First-principles data

Ba2Mn2PO3F7 (P21/c) was studied in hybrid DFT (HSE06), where its magnitude of the largest Mn magnetic moment within atomic spheres equals 4.21 μB. cubic ordered Ba$_{0.125}$Sr$_{0.75}$Ca$_{0.125}$ (Pm-3, no. 200) was studied in DFT (r2SCAN), where its average net Bader charge per Ba atom equals -0.04 e, its average net Bader charge per Sr atom equals 0.19 e and its average net Bader charge per Ca atom equals -1.08 e.